Simulation summary

compound  symmetry  theory  result
Ga5CoLu  P4/mmm, #123  DFT (r2SCAN)  ρ_calc 8.45 g/cm^3; E_compound − E_competing phases -24 meV per atom; cohesive energy 3.75 eV atom⁻¹; density of states at the Fermi level 0.25 per eV per atom
HfZnF6  R-3, #148  DFT (r2SCAN)  total (electronic + ionic) dielectric constant 7.0
Heusler GaNbRu2  -  DFT (r2SCAN)  ρ_calc 10.38 g/cm^3; E_compound − E_competing phases -202 meV per atom; cohesive energy 6.05 eV atom⁻¹; density of states at the Fermi level 0.04 per eV per atom
ThLa3  P21/m, #11  r²SCAN+rVV10  net magnetic moment μ 0.00 μ_B/atom